DFT results

Compound, Symmetry, Case, Theory, Result
ThRh3B2, P6/mmm, -, r2SCAN+rVV10, formation enthalpy -0.76 eV per atom
TaWO5(ClO2), P-1, -, r2SCAN+rVV10, net magnetic moment μ 0.00 μB per atom
Ba₂IrNbO₆, Fm3̄m, -, DFT-r2SCAN, clamped-ion dielectric permittivity ε(∞) 6.89
LiIn₂SbSe₂, I4̄m2, -, r2SCAN+rVV10, mean effective mass m* of the heavier charge carrier 0.46 m0
Pd₂HfTl, Fm3̄m, -, DFT-r2SCAN, formation enthalpy -0.49 eV per atom
ZnAu(CN)₃, Ima2, -, DFT-r2SCAN, ε_s 3.0
Y2CoRhB4, Pmn21, -, DFT-r2SCAN, formation enthalpy -0.63 eV per atom
Sr₄NiPd, Pmc2₁, "wavelength: 633, thickness: 10", "PBEsol, from the optical spectrum", plasma frequency of the conduction electrons 1.95 eV
CaAg₆P, Cmcm, -, DFT-r2SCAN, theoretical density 8.06 g/cc; E_compound − E_competing phases 46 meV per atom; cohesive energy E_c 3.12 eV per atom; total DOS at the Fermi energy 0.19 per eV per atom
LiAlSiS₄, I4̄, -, DFT-r2SCAN, shear elastic modulus 20.4 GPa; Young's modulus of elasticity 51.9 GPa
ThIr₂BeSi, I4mm, -, DFT-r2SCAN, net magnetic moment μ 0.00 μB per atom
ordered KTe₀.₅Se₁.₅, Pnma, -, r2SCAN+rVV10, volume 34.0 Å^3/atom
ThTc₃C, Pm3̄m, -, DFT-PBEsol, volume 14.9 Å^3/atom
NaSnSbS3, P3m1, -, DFT-PBE, volume 24.2 Å^3/atom
AgMgF₅, C2/c, gap: G0W0, the Bethe-Salpeter equation (on r2SCAN's bands), E_b^BSE (lowest singlet exciton) 3.124 eV; splitting between the lowest singlet and the lowest bright exciton 2167 meV; energy spacing from the lowest singlet exciton (S_1) to the first nondark one 1435 meV; total oscillator strength of the lowest bright exciton 0.27 per nm³; polarization-maximized oscillator strength of the lowest bright excitonic transition 0.8 per nm³; exciton singlet–triplet splitting 443.9 meV
vanadium antimonide (VSb), Cmcm, -, r2SCAN+rVV10, calculated energy band gap 0.00 eV